[r2SCAN+U] CoO2 (Pnnm): reflectance (450 nm) = 36 %, reflectance (550 nm) = 29 %, reflectance (633 nm) = 33 %, reflectance (650 nm) = 34 %
[r2SCAN] AlMn2Ti3 (P4/mmm): reflectance (450 nm) = 60 %, reflectance (550 nm) = 61 %, reflectance (633 nm) = 58 %, reflectance (650 nm) = 58 %
[r2SCAN] tetragonal GeAs: reflectance (450 nm) = 64 %, reflectance (550 nm) = 61 %, reflectance (633 nm) = 56 %, reflectance (650 nm) = 57 %
[r2SCAN] YTi2Ru3 (P4/mmm): reflectance (450 nm) = 58 %, reflectance (550 nm) = 56 %, reflectance (633 nm) = 59 %, reflectance (650 nm) = 59 %
[r2SCAN] Y8CSe3S3 (R-3m): reflectance (450 nm) = 28 %, reflectance (550 nm) = 34 %, reflectance (633 nm) = 55 %, reflectance (650 nm) = 57 %
[r2SCAN+rVV10] Hf2GaTe (Cmcm): reflectance (450 nm) = 38 %, reflectance (550 nm) = 40 %, reflectance (633 nm) = 42 %, reflectance (650 nm) = 43 %
[r2SCAN] Zr2Ru5SiB2 (P4/mbm): reflectance (450 nm) = 49 %, reflectance (550 nm) = 48 %, reflectance (633 nm) = 49 %, reflectance (650 nm) = 50 %
[r2SCAN] Pd3Mg5 (I4/mcm): reflectance (450 nm) = 54 %, reflectance (550 nm) = 69 %, reflectance (633 nm) = 75 %, reflectance (650 nm) = 78 %
[r2SCAN] Ga2IrSr (Pmmn): reflectance (450 nm) = 40 %, reflectance (550 nm) = 50 %, reflectance (633 nm) = 50 %, reflectance (650 nm) = 51 %
[r2SCAN] Ni3La2Si (P63/mmc): reflectance (450 nm) = 57 %, reflectance (550 nm) = 58 %, reflectance (633 nm) = 59 %, reflectance (650 nm) = 59 %
[r2SCAN] ZrNiAs (P63/mmc): reflectance (450 nm) = 44 %, reflectance (550 nm) = 49 %, reflectance (633 nm) = 51 %, reflectance (650 nm) = 50 %
[r2SCAN] Sn4Ag3ScLa2 (P-4m2): reflectance (450 nm) = 49 %, reflectance (550 nm) = 55 %, reflectance (633 nm) = 54 %, reflectance (650 nm) = 53 %
[r2SCAN] Ga3Fe2 (P-3m1): reflectance (450 nm) = 51 %, reflectance (550 nm) = 47 %, reflectance (633 nm) = 51 %, reflectance (650 nm) = 52 %
[r2SCAN] Al9Zn3S16 (R3m): reflectance (450 nm) = 19 %, reflectance (550 nm) = 16 %, reflectance (633 nm) = 14 %, reflectance (650 nm) = 13 %
[r2SCAN] TiZrSbAs (P-6m2): reflectance (450 nm) = 47 %, reflectance (550 nm) = 49 %, reflectance (633 nm) = 48 %, reflectance (650 nm) = 48 %
[r2SCAN] In2RhNi (P4/mmm): reflectance (450 nm) = 38 %, reflectance (550 nm) = 45 %, reflectance (633 nm) = 46 %, reflectance (650 nm) = 48 %
[r2SCAN] In2ZrY (P4/mmm): reflectance (450 nm) = 47 %, reflectance (550 nm) = 48 %, reflectance (633 nm) = 50 %, reflectance (650 nm) = 50 %
[r2SCAN] In4NiBa (Pmma): reflectance (450 nm) = 58 %, reflectance (550 nm) = 60 %, reflectance (633 nm) = 62 %, reflectance (650 nm) = 62 %
[r2SCAN] Ta5ZrC6 (C2/m): reflectance (450 nm) = 27 %, reflectance (550 nm) = 47 %, reflectance (633 nm) = 65 %, reflectance (650 nm) = 66 %
[r2SCAN+rVV10] La2RhAs2 (P63/mmc): reflectance (450 nm) = 31 %, reflectance (550 nm) = 36 %, reflectance (633 nm) = 38 %, reflectance (650 nm) = 38 %
[r2SCAN] Zn2Au3Mg (P4/mmm): reflectance (450 nm) = 83 %, reflectance (550 nm) = 76 %, reflectance (633 nm) = 72 %, reflectance (650 nm) = 71 %
[r2SCAN] AuRhNb2 (P4/mmm): reflectance (450 nm) = 51 %, reflectance (550 nm) = 64 %, reflectance (633 nm) = 68 %, reflectance (650 nm) = 68 %
[r2SCAN+rVV10] La8SbAs3Te4 (R-3m): reflectance (450 nm) = 29 %, reflectance (550 nm) = 28 %, reflectance (633 nm) = 24 %, reflectance (650 nm) = 22 %
[r2SCAN] SnNi7P2 (I4/mmm): reflectance (450 nm) = 50 %, reflectance (550 nm) = 54 %, reflectance (633 nm) = 57 %, reflectance (650 nm) = 58 %
[r2SCAN] La3Ir2Si2 (Cmcm): reflectance (450 nm) = 46 %, reflectance (550 nm) = 45 %, reflectance (633 nm) = 46 %, reflectance (650 nm) = 46 %
[r2SCAN+rVV10] Th4SiPTe2 (P2/m): reflectance (450 nm) = 30 %, reflectance (550 nm) = 28 %, reflectance (633 nm) = 28 %, reflectance (650 nm) = 30 %
[r2SCAN] Ti4Rh2S9 (P-3c1): reflectance (450 nm) = 35 %, reflectance (550 nm) = 37 %, reflectance (633 nm) = 43 %, reflectance (650 nm) = 45 %
[r2SCAN] SnAl3Ga2Ba5 (P-6m2): reflectance (450 nm) = 46 %, reflectance (550 nm) = 51 %, reflectance (633 nm) = 51 %, reflectance (650 nm) = 52 %
[r2SCAN] Cu5Pd6Sb (Cmmm): reflectance (450 nm) = 56 %, reflectance (550 nm) = 61 %, reflectance (633 nm) = 61 %, reflectance (650 nm) = 61 %
[r2SCAN] La8Ag2Zn (C2/m): reflectance (450 nm) = 64 %, reflectance (550 nm) = 68 %, reflectance (633 nm) = 69 %, reflectance (650 nm) = 68 %
[r2SCAN] YTaIr (Imma): reflectance (450 nm) = 53 %, reflectance (550 nm) = 54 %, reflectance (633 nm) = 54 %, reflectance (650 nm) = 55 %
[r2SCAN] WTi3N4 (Pm-3m): reflectance (450 nm) = 65 %, reflectance (550 nm) = 83 %, reflectance (633 nm) = 90 %, reflectance (650 nm) = 90 %